Calculated properties

adsorbed CH₃F on alpha-cristobalite SiO₂(101), 4.9 single SiOH/nm² (coverage 0.61 per nm², intact) was studied in r2SCAN+rVV10, where its E_def(surface) equals 0.06 eV, its molecular deformation energy on adsorption equals 0.01 eV, its interaction energy between the distorted adsorbate and distorted surface equals -0.50 eV, its non-local van der Waals contribution to the adsorption energy equals -0.12 eV, its ΔE_ZPE on adsorption equals 0.04 eV and its highest harmonic vibrational frequency of the adsorbate equals 3160 cm-1.
Within DFT-r2SCAN, an O atom (bonded to 1 In and 2 Ga at 1.84 to 2.12 Å) in amorphous In-Ga oxide (In:Ga = 1:1) (defect-free, quenched sample 1) (remark: such values missed their lab check; a learned potential made the glass) is found to have a nuclear quadrupole coupling constant C_Q of ¹⁷O of 3.70 MHz and a quadrupolar asymmetry parameter ηQ of 0.33.
Within harmonic transition-state theory on rev-vdW-DF2, MoOCl₃* + B* → MoOCl₂* + BCl* on Mo(110) (remark: this method missed its lab check on barriers; only an estimate, as no saddle converged) is found to have a lg(kf/s⁻¹) at 200 °C, site-normalised, unit coverages of 1.6, a lg(kf/s⁻¹) at 300 °C, site-normalised, unit coverages of 3.7, a lg(kf/s⁻¹) at 400 °C, site-normalised, unit coverages of 5.2 and a log10 of the reverse rate coefficient in s⁻¹ per surface site at 300 °C, for unit coverages of the reacting species of 5.8.
an anatase TiO₂ supercell of 16 formula units with 1 Al and 1 V substituting for Ti (lowest arrangement found, stress-free, space group P1) was studied in r2SCAN+rVV10 (remark: not checked against measurements), where its length of the shortest cell axis equals 3.759 angstrom, its middle value of the three lattice constants equals 3.773 angstrom, its largest unit cell length equals 9.459 angstrom, its volume per formula unit equals 33.53 Å3 and its maximum atomic displacement from ideal positions equals 0.20 angstrom.
the reaction Ir(EtCp)(chd)(g) + 69/2 O3(g) → Ir(s) + 13 CO2(g) + 69/2 O2(g) + 17/2 H2O(g) (chd: 1,3-cyclohexadiene) was studied in optB88-vdW//rev-vdW-DF2 (remark: this method missed its lab check, putting depositions too far uphill), where its ZPE-uncorrected reaction energy (electronic energies only) equals -119.19 eV, its ΔG_rxn (200 °C, each gas at 1 bar) equals -132.91 eV, its ΔG_rxn (300 °C, each gas at 1 bar) equals -135.89 eV and its ΔG_rxn (400 °C, each gas at 1 bar) equals -138.80 eV.
Within DFT-HSE06, a C dangling bond (three Si back bonds) near the interface of SiO₂ with the polar faces of 4H-SiC (0.8 Å into the 4H-SiC from interface 2, the C face, (000-1), of 4H-SiC against SiO2, total charge 0, reaction: C• + H2 → C-H + H) (remark: one path at one site in one model; this method missed its lab check) is found to have a forward energy barrier of 0.04 eV.
Within ωB97M-V/SMD//B3LYP-D4 with no outer waters, [Fe(C₂H₈N₂)(H₂O)₄]²⁺ in aqueous solution (octahedral, quintet, ligand bound by 2 amine N; ligand, in any protonation state: ethylenediamine) is found to have a lowest Wiberg bond order from Fe to the ligand's amine N of 0.20, a highest Wiberg bond order from Fe to the ligand's amine N of 0.21, a smallest Fe–O(water) Wiberg bond index (WBI) of 0.14 and a largest Fe–O(water) Wiberg bond index of 0.16.
Within r2SCAN on r2SCAN+rVV10 geometries, a free-standing (111) film of 5 cation layers cut from monoclinic (P21/c) ZrO2 (with 4 H2O taken up on each face per 49 Å² cell) (remark: the same calculation in r2SCAN+rVV10 missed its lab check) is found to have a surface energy γ (mean of both faces, relative to the crystal and free H2O at 0 K) of -0.2 J/m^2 and an adsorption energy per H₂O relative to the bare film (negative if favorable) of -1.183 eV.
Within rev-vdW-DF2//r2SCAN+rVV10, AlMe3 adsorbed on fluorinated wurtzite ZnO(0001), with 5.6 bridging F per nm² (coverage 0.92 per nm², reacted: split into AlC2H6 (on F and Zn) and CH3 (on Zn), 1 Al-C bond opened) (remark: not checked against measurements; the slab has an unscreened polarization field; counts from the monomer, though the vapour can be largely dimers; other products may be lower) is found to have a reactive chemisorption energy, gas-phase reference (negative = exothermic) of -2.87 eV.
Within r2SCAN+rVV10, a C atom (in C6H10; bonded to 2 C, and to Si of the surface) of reacted 3-hexyne (turned into C6H10Cl (with Cl from the slab, on Si)) on Si(100)-(2×1) with two Cl atoms per dimer, one at each end (coverage 0.85 per nm²) (remark: other products may be lower) is found to have a shortest C–C bond of 1.34 angstrom, a longest C–C bond of 1.52 angstrom, a C–Si bond length to the surface of 1.88 angstrom and a height h above the top non-H atom of the adsorbate-free slab of 0.0 angstrom.
the gas-phase reaction Te(OiPr)2 + NH3 → Te(NH2)(OiPr) + iPrOH was studied in CCSD(T)//PBE0-D3(BJ) (remark: not checked against measurements; the barrier from the reactants' complex may be much higher), where its enthalpy of activation, ΔH‡, at T = 298 K for a single step, with separated reactants as the zero of enthalpy equals 81.9 kJ mol⁻¹.
A Zn atom (bonded to 4 O; 3.48 Å from the defect) at an O vacancy (charge 0; the missing O was bonded to 2 In and 2 Zn; nearest metals In at 2.0 Å, Zn at 2.0 Å, Zn at 2.1 Å, In at 2.4 Å and Zn at 3.4 Å) in amorphous In-Zn oxide (In:Zn = 1:2) was studied in DFT-r2SCAN (remark: not checked against measurements; a learned potential made the glass; it may ionize in a larger cell; with the core hole its sign may differ), where its initial-state chemical shift of the Zn 1s binding energy from its mean in the defect-free film equals -0.33 eV and its defect-induced initial-state shift in the Zn 1s binding energy of the same atom equals 0.09 eV.
a single Ti-for-Mo substitution 5.0 Å under the terminating Si plane of tetragonal MoSi₂(112) was studied in r2SCAN+rVV10 on rescaled rev-vdW-DF2 geometries (remark: the same calculation in rev-vdW-DF2 missed its lab check on pure metals), where its substitutional energy of Ti at the Mo site (μ_Ti and μ_Mo from the pure solids) equals 0.55 eV.
Within RPA@PBEsol//r2SCAN+rVV10, SiMe3Cl adsorbed on fluorinated α-Al2O3(0001), with 15.3 bridging F per nm² (coverage 0.73 per nm², intact) (remark: not checked against measurements) is found to have an adsorption energy, negative when adsorption is favourable of -0.21 eV.
an extra Na atom in amorphous Si2N2O (charge +1, Fermi level at mid-gap, mean over cells' lowest sites) was studied in DD-PBE0 on r2SCAN geometries (remark: not checked against measurements; a learned potential made the glass; the guest binds to a flaw of the glass in some cells), where its solution energy relative to a free Na atom equals -2.44 eV.
The step along [010] on the Al-ended (100) surface of NiAl [Pm-3m] (unreconstructed, one layer high, from the vicinal (401) surface with terraces 11.4 Å wide, lowest-energy edge termination in PBEsol at midway chemical potentials, whose least coordinated atom is Al with 8 neighbours, with 0.5 fewer Al atoms per period than the crystal and its terraces would have, mean over the Ni atoms with 13 neighbours within 2.98 Å) was studied in DFT-PBEsol, where its displacement Δz from the ideal bulk site along the outward normal of the vicinal surface equals 0.06 angstrom, its average change from bulk in the lengths of bonds to neighboring atoms equals 0.1 % and its centre of gravity of the occupied d states referenced to the Fermi energy equals -2.40 eV.